DFT results

Within DFT-PBE, PtNi3Ge2Si2 (Pm) is found to have a DOS near E_F (about ±0.4 eV) of 0.328 states/eV per atom.
Within DFT-r2SCAN, Nb6Si2CN3 (Amm2, orthorhombic) is found to have a DOS near E_F (about ±0.4 eV) of 0.455 states/eV per atom.
Within DFT (LDA), substitutional Sc on the Ti site in TiSi (titanium monosilicide) (Cmmm, orthorhombic) (1/16 substitution) is found to have a DOS near E_F (about ±0.4 eV) of 0.602 states/eV per atom.
The neutral Cu interstitial in Si4C3Ge (Amm2, orthorhombic) (32-atom simulation cell) was studied in DFT-r2SCAN, where its DOS near E_F (about ±0.4 eV) equals 0.132 states/eV per atom.
Sb substituting for Si in Be2YNbSiGe (P3m1) (25% Sb) was studied in DFT-PBEsol, where its DOS near E_F (about ±0.4 eV) equals 0.286 states/eV per atom.
The neutral N interstitial in C15 Ir2Sr (24-atom simulation cell) was studied in DFT-r2SCAN, where its DOS near E_F (about ±0.4 eV) equals 0.722 states/eV per atom.
Within rSCAN, the neutral Hf vacancy in Hf2S (dihafnium sulfide) (P6_3/mmc, hexagonal) (24-atom simulation cell) (remark: doubtful) is found to have a DOS near E_F (about ±0.4 eV) of 0.409 states/eV per atom.
Within r2SCAN+D3(BJ), Ga substituting for Au in Au2CuSn3 (P63/mmc) (25% Ga) (remark: doubtful) is found to have a DOS near E_F (about ±0.4 eV) of 0.379 states/eV per atom.
BaIn4Si3 (P4/mmm) was studied in DFT-PBE, where its DOS near E_F (about ±0.4 eV) equals 0.482 states/eV per atom.
The neutral Si vacancy (site 3 of 4) in ordered Ge0.5Si2Sn0.5C2 (Cm, monoclinic) (30-atom simulation cell) was studied in GFN1-xTB (tight binding), where its DOS near E_F (about ±0.4 eV) equals 0.071 states/eV per atom.
Substitutional P on the C site (next to 6 Mo) in ordered W0.25Mo0.75C (P-6m2, hexagonal) (1/12 substitution) was studied in DFT-PBEsol, where its DOS near E_F (about ±0.4 eV) equals 0.202 states/eV per atom.
cubic Laves phase Al2Eu was studied in DFT-PBEsol, where its DOS near E_F (about ±0.4 eV) equals 1.341 states/eV per atom, its spin polarisation near the Fermi level equals 66.17 % and its highest spin magnetic moment among all atomic sites equals 6.524 μB.
A neutral As-on-Co antisite in lithium cobalt arsenide (LiCoAs) (P4/nmm, tetragonal) (24-atom simulation cell) was studied in MS2, where its DOS near E_F (about ±0.4 eV) equals 0.476 states/eV per atom.
niobium titanium nitride (Nb4TiN5) (I4/mmm, tetragonal) was studied in DFT-r2SCAN, where its DOS near E_F (about ±0.4 eV) equals 0.420 states/eV per atom.
NaCl-type scandium monocarbide was studied in optB88-vdW, where its DOS near E_F (about ±0.4 eV) equals 0.721 states/eV per atom.
ordered Hf0.2Zr0.2Ti0.6N (Imm2, orthorhombic) was studied in DFT-PBEsol, where its DOS near E_F (about ±0.4 eV) equals 0.406 states/eV per atom and its mixing energy relative to HfZr4N5 and HfTi4N5 in the Immm structure equals 32.12 meV/atom.
Within DFT-PBEsol, RbZnH3 (Pm-3m) is found to have a DOS near E_F (about ±0.4 eV) of 0.067 states/eV per atom.
platinum palladium silicide (Pt3PdSi4) (Pm, monoclinic) was studied in DFT-PBEsol, where its DOS near E_F (about ±0.4 eV) equals 0.259 states/eV per atom.
AuZnPt4 (Pm) was studied in DFT-PBE, where its DOS near E_F (about ±0.4 eV) equals 0.722 states/eV per atom.
ZrTa2C3 (P-3m1) was studied in DFT-PBEsol, where its DOS near E_F (about ±0.4 eV) equals 0.296 states/eV per atom.
The neutral Fe vacancy in NiFeSb2S2 (Pm, monoclinic) (24-atom simulation cell) was studied in DFT-PBE, where its DOS near E_F (about ±0.4 eV) equals 0.521 states/eV per atom, its spin polarisation near the Fermi level equals -1.70 %, its net magnetic moment of the simulation cell (spin only) equals 0.180 μB and its highest spin magnetic moment among all atomic sites equals 0.089 μB.
Li3Ag5 (P3m1) was studied in WC, where its DOS near E_F (about ±0.4 eV) equals 0.322 states/eV per atom.
Substitutional Zn on the Co site in fluorite-type cobalt disilicide (Fm-3m, cubic) (1/8 substitution) was studied in DFT-r2SCAN, where its DOS near E_F (about ±0.4 eV) equals 0.226 states/eV per atom.
Sn4As3P (Pm-3m) was studied in DFT-PBE, where its DOS near E_F (about ±0.4 eV) equals 0.366 states/eV per atom.
The neutral B interstitial in Nb3CN2 (P-6m2, hexagonal) (24-atom simulation cell) was studied in DFT-PBE (remark: doubtful), where its DOS near E_F (about ±0.4 eV) equals 0.199 states/eV per atom.
barium nickel sulfide (BaNiS2) (P4/nmm, tetragonal) was studied in DFT-PBE, where its DOS near E_F (about ±0.4 eV) equals 0.525 states/eV per atom.
A neutral S-on-Mo antisite in TiMoS3Se (P3m1) (24-atom cell) was studied in DFT (LDA) (remark: doubtful), where its DOS near E_F (about ±0.4 eV) equals 0.464 states/eV per atom.
Within TPSS, ordered BeIr2Ga0.5Al0.5 (R-3m, rhombohedral) (remark: doubtful: the average over energy may be far from the value at the Fermi level itself, and can even change the other way) is found to have a DOS near E_F (about ±0.4 eV) of 0.282 states/eV per atom.
Within optB88-vdW, substitutional Al on the W site in tantalum tungsten sulfide (TaWS4) (P-6m2, hexagonal) (1/4 substitution) is found to have a DOS near E_F (about ±0.4 eV) of 0.518 states/eV per atom.
δ-molybdenum mononitride (P6_3mc, hexagonal) was studied in BLYP, where its DOS near E_F (about ±0.4 eV) equals 0.407 states/eV per atom.
niobium nitride (Nb4N5) (I4/m, tetragonal) was studied in DFT-PBE, where its DOS near E_F (about ±0.4 eV) equals 0.241 states/eV per atom.
Substitutional O on the N site in GaInNAs (R3m, rhombohedral) (1/7 substitution) was studied in DFT-PBE, where its DOS near E_F (about ±0.4 eV) equals 0.100 states/eV per atom.